Calculated properties

paraelectric Nb2Bi2PbO9, under an applied pressure of 4 GPa by optB88-vdW => calculated band gap Eg 1.3 eV; vs expt.: Nb2Bi2PbO9 (Cmc21) at ambient pressure: optical gap = 2.88 eV
orthorhombic PdIrSi2 [Pmm2] by PET-OMat-S (machine-learned potential) => compression modulus 184 GPa
YInGa2Al2P6 [Cm], -2.4% biaxial strain in the (010) plane by MACE-MPA-0 (machine-learned potential) => strain energy 10.34 meV atom⁻¹, mean biaxial stress (tension positive) -2.873 GPa
TiZrN2 [P-6m2] by PBEsol => density ρ 6.410 g cm⁻³, mean distance to the closest neighbouring atom 2.195 Å, lattice constant a 2.995 Å, c-axis length 5.571 Å, Ti-site bond length averaged over the 6 nearest neighbours 2.169 Å
FeNiCdPb [P4mm] by PBEsol => near-Fermi-level density of states (DOS, window half-width ≈ 0.2 eV) 0.896 states/eV per atom, Fermi velocity averaged over the Fermi surface 2.731 10⁵ m/s, spin polarization near the Fermi level -59.73 %, largest local spin magnetic moment μ_spin 2.574 Bohr magnetons
hexagonal ordered InGa0.5Al0.5O3 [P-6m2], (11-20)-plane biaxial strain: +1% by PBEsol => lattice constant a 3.310 Å, c-axis length 12.11 Å, density ρ 6.167 g cm⁻³, mean distance to the closest neighbouring atom 1.972 Å, minimum first-shell distance around In 2.185 Å, longest In–X distance (X = first-shell neighbor) 2.200 Å
antiperovskite PbSr3O [Pm-3m] by vdW-DF-cx => compression modulus 47 GPa
NbWTe4, sheet, +1% uniaxial strain along a shortest lattice vector by PET-OMat-S (machine-learned potential) => strain energy 0.603 meV atom⁻¹, uniaxial stress (tension positive) 0.513 N/m
tetragonal LaNaCs2Cl6 [P4/mmm], under an applied pressure of 4 GPa by r2SCAN => electron band mass 1.39 m0
monoclinic TiGeSiO6 [P2], under uniaxial strain of -3.6% in the [001] direction, other dimensions fixed by r2SCAN (remark: doubtful) => strain energy 10.10 meV atom⁻¹
rhombohedral ordered In0.5Al0.5P0.5Sb0.5 [R3m] by PBEsol => volume 27 Å3/atom
orthorhombic ordered Ga1.5Al0.5NAs [Cmm2] by PBEsol => lattice constant a 7.113 Å, unit-cell parameter b 7.187 Å, c-axis length 5.075 Å, density ρ 5.300 g cm⁻³, mean distance to the closest neighbouring atom 2.100 Å, minimum first-shell distance around Ga 2.065 Å
GaS [R-3m] by PBE+D3(BJ) => compression modulus 34 GPa; vs expt.: GaS (P63/mmc): bulk modulus = 37 GPa
monoclinic ordered Ga0.75Al0.125In0.125P [Pm], [010] axis strained uniaxially by +0.8% by PBE+D3(BJ) => electron band mass 0.11 m0
tetragonal Al4Cu3Ti7 [P4mm] by PBE => heat of formation -0.3 eV per atom
ordered W0.5Mo0.5Se2, freestanding sheet by PBEsol => heat of formation -0.6 eV per atom